r²SCAN+rVV10 gives CaAg8Te6 (R-3) an average volume per atom of 25 Å³/atom.

r2SCAN predicts that Ba3Mg2 (P-3m1) has an average volume per atom of 49 Å³/atom.

r2SCAN gives Ca2CeF8 (No. 12) an average volume per atom of 13 Å³/atom.

r²SCAN+rVV10 gives RbCuMgCl6 (No. 5) an average volume per atom of 27 Å³/atom.

r2SCAN predicts that TlAc2PuO8 (P2/m) has an average volume per atom of 16 Å³/atom.

r2SCAN predicts that TaNb2O7F (No. 65) has an average volume per atom of 12 Å³/atom.

r2SCAN gives Ca2PdCu3Ga4 (No. 115) an average volume per atom of 18 Å³/atom.

r2SCAN gives CaPtIn6 (No. 123) an average volume per atom of 25 Å³/atom.

r2SCAN gives Na3MnTi2Se6 (No. 2) an average volume per atom of 22 Å³/atom.

r²SCAN+rVV10 predicts that Rb4Y3UTe8 (No. 166) has an average volume per atom of 37 Å³/atom.

r2SCAN predicts that FePt4Zn3 (No. 51) has an average volume per atom of 14 Å³/atom.

r2SCAN gives Na5LiCl6 (No. 12) an average volume per atom of 21 Å³/atom.